DFT results

Calculations on the As_Si defect (next to 1 C) in Si3C [P-3m1, No. 164] (4.17% As) with PBEsol yield a DOS within ~0.4 eV of E_F of 0.234 states/eV per atom.

Calculations on the Sn_Al defect (7-fold site) in SrCu2Al3 [Cmcm, No. 63] (1 in 12) with PBEsol yield a DOS within ~0.4 eV of E_F of 0.232 states/eV per atom.

With r2SCAN, we obtain for the W_V defect (9-fold site) in MgV4O10 [Amm2, No. 38] (1 in 12) (remark: doubtful: the average over energy may be far from the value at the Fermi level itself, and can even change the other way) a DOS within ~0.4 eV of E_F of 0.131 states/eV per atom and a spin polarization near the Fermi level of 83.13 %.

With r²SCAN+rVV10+SOC, we obtain for the In_Ag defect (next to 5 Ag and 7 Au) in Au7Ag5 [C2/m, No. 12] (1 in 15) (remark: doubtful) a DOS within ~0.4 eV of E_F of 0.244 states/eV per atom.

With r2SCAN, we obtain for La2Pd4GaAs3 [C222, No. 21] a DOS within ~0.4 eV of E_F of 0.441 states/eV per atom.

Calculations on TbTi2Ga4 [I4/mmm, No. 139] with PBEsol yield a DOS within ~0.4 eV of E_F of 1.609 states/eV per atom, a spin polarization near the Fermi level of -50.78 % and a largest local magnetic moment (spin contribution) of 5.942 μ_B.

Calculations on Hf4Ta4MnRu7 [P-43m, No. 215] with HSE06 yield a DOS within ~0.4 eV of E_F of 0.516 states/eV per atom.

With MS-B86bl, we obtain for AgPtCuAl5 [Cmcm] a DOS within ~0.4 eV of E_F of 0.360 states/eV per atom.

With HSE12s+SOC, we obtain for Sc2CS [P63/mmc, No. 194] a DOS within ~0.4 eV of E_F of 0.014 states/eV per atom.

With r2SCAN, we obtain for the Ge_Ru defect in rutile ruthenia (1 in 8) a DOS within ~0.4 eV of E_F of 0.580 states/eV per atom.

Calculations on the Pb_Ag defect in Ba2AgO3 [Immm, No. 71] (20% Pb) with HISS (remark: doubtful: the cell isn't fully relaxed) yield a DOS within ~0.4 eV of E_F of 0.000 states/eV per atom.

With r2SCAN, we obtain for P substituting for Se (site 1 of 5) in Nb2W2S3Se5 [Pm] (1 in 10) a DOS within ~0.4 eV of E_F of 0.419 states/eV per atom.

Calculations on the O_i^0 defect in Ba3ScTa2O9 [P-3m1, No. 164] (30-atom cell) with r²SCAN+rVV10 yield a DOS within ~0.4 eV of E_F of 0.000 states/eV per atom.

With optB88-vdW, we obtain for the v_Ag^0 defect in Ag4Cu [C2/m, No. 12] (30-atom cell) a DOS within ~0.4 eV of E_F of 0.277 states/eV per atom.

With HSE06, we obtain for Hf substituting for Nb in CrTa2NbC4 [R3m] (1 in 4) a DOS within ~0.4 eV of E_F of 0.224 states/eV per atom, a spin polarization near the Fermi level of -3.48 %, a total spin moment m_s of the cell of 9.989 μ_B and a largest local magnetic moment (spin contribution) of 2.496 μ_B.

Calculations on a neutral In vacancy (site 2 of 2) in Pd12In3Sb [P4/mmm] (32-atom cell) with HSE06 yield a DOS within ~0.4 eV of E_F of 0.510 states/eV per atom.

With r²SCAN+SOC, we obtain for the Al_Si defect in ErCo2Si2 [I4/mmm, No. 139] (25% Al) a DOS within ~0.4 eV of E_F of 0.821 states/eV per atom, a total spin moment m_s of the cell of 5.968 μ_B, a largest local magnetic moment (spin contribution) of 2.882 μ_B and a maximum on-site orbital magnetic moment (absolute value) of 0.959 μ_B.

Calculations on Ba2LiAg3In3Ge [P-4m2] with PBEsol yield a DOS within ~0.4 eV of E_F of 0.628 states/eV per atom.

Calculations on TaMo23Ir8 [I-4m2, No. 119] with PBEsol yield a DOS within ~0.4 eV of E_F of 1.051 states/eV per atom.

Calculations on Co2Ni3Cu [P-3m1, No. 164] with r²SCAN+rVV10 yield a DOS within ~0.4 eV of E_F of 0.942 states/eV per atom, a spin polarization near the Fermi level of -69.85 % and a largest local magnetic moment (spin contribution) of 1.980 μ_B.

With r2SCAN, we obtain for the Ar_i^0 defect in LaCoZn [P31m, No. 157] (27-atom cell) a DOS within ~0.4 eV of E_F of 0.677 states/eV per atom.

Calculations on the Pd_i^0 defect in Pd3Sb2 [Ibam, No. 72] (30-atom cell) with MGGAC yield a DOS within ~0.4 eV of E_F of 0.385 states/eV per atom.

Calculations on MgSc5Cu3Ni3 [Imm2, No. 44] with HSEsol yield a DOS within ~0.4 eV of E_F of 0.510 states/eV per atom.

Calculations on the v_Sb^0 defect in LaCu2Sb2S2O4 [I4/mmm, No. 139] (44-atom cell) with r²SCAN+D3(BJ) yield a DOS within ~0.4 eV of E_F of 0.386 states/eV per atom.